{"formula": "ScHfPd4Si2 (scandium hafnium palladium silicide)", "sg": "Amm2", "xc": "r2SCAN", "Sc 3d PDOS at E_F (states/eV/Sc atom)": 0.50, "Hf 5d PDOS at E_F (states/eV/Hf atom)": 0.61, "Pd 4d PDOS at E_F (states/eV/Pd atom)": 0.21, "Si 3p PDOS at E_F (states/eV/Si atom)": 0.41}
{"formula": "La-Ni-Ga-Al compound La2Ni4Ga3Al", "sg": "P-4m2", "xc": "r2SCAN", "elastic constant C11 [GPa]": 161, "elastic constant C12 [GPa]": 64.8, "elastic constant C13 [GPa]": 91.1, "elastic constant C33 [GPa]": 131, "elastic constant C44 [GPa]": 5.2, "elastic constant C66 [GPa]": -0.4}
{"formula": "Ca-Pt-Au compound Ca6Pt5Au", "sg": "Immm", "xc": "r2SCAN", "N(E_F) [per eV per atom]": 0.15}
{"formula": "W2P3O12", "sg": "P21/c", "xc": "r²SCAN+U shifted to the HSE06 gap", "calculated absorption onset energy minus bandgap [eV]": 0.06, "lowest photon energy with direct absorption coefficient α_dir ≥ 10 μm⁻¹ [eV]": 3.91, "absorption coefficient at 589 nm from direct transitions [per μm]": 2.0, "η_max of an ideal 0.5 μm thick solar cell (direct transitions only) [%]": 24.5}
{"formula": "NiO4F2", "sg": "Pca21", "xc": "r²SCAN+rVV10", "electron effective mass along c [m_e]": 10}
{"formula": "MgNb2V2O8 (magnesium niobium vanadium oxide)", "sg": "C2", "xc": "r²SCAN+U", "elastic constant C46 [GPa]": -2.4}
{"formula": "YIn2CrS6 (yttrium indium chromium sulfide)", "sg": "R3", "xc": "r2SCAN", "formation enthalpy [eV per atom]": -1.18}
{"formula": "C3H8INO2", "sg": "P21/c", "xc": "r²SCAN+rVV10 shifted to the HSE06 gap", "lowest photon energy with direct absorption coefficient α_dir ≥ 1 μm⁻¹ [eV]": 5.02, "calculated absorption onset energy minus bandgap [eV]": 0.00, "lowest photon energy with direct absorption coefficient α_dir ≥ 10 μm⁻¹ [eV]": 6.48, "absorption coefficient at 589 nm from direct transitions [per μm]": 0.00, "η_max of an ideal 0.5 μm thick solar cell (direct transitions only) [%]": 0.0}